Simulation summary

bare RuAl (110) substrate, surface Ru atom (bonded to 6 Al and 4 Ru, and to 2 C of the adsorbate; 0.2 Å above the adsorbate-free surface's top heavy atom) beside intact adsorbed C2H4, coverage = 1.00/nm2 / r2SCAN ΔSCF on r2SCAN+rVV10 geometries (remark: its lab check passed, but had no case like this; its calibration, in a metal, may not carry over) / Ru 3d5/2 core-electron binding energy (CEBE) from EF on a scale anchored to one measured line 279.03 eV